DFT results

Compound, Space group, Method, Remark, "E_mix (ref. Pb2SeTe and Sn2SeTe, both Pmm2) [meV/atom]"
SnPb3Se2Te2, Fmm2, DFT (LDA), doubtful: it includes the strain energy of another functional's geometry, 4.514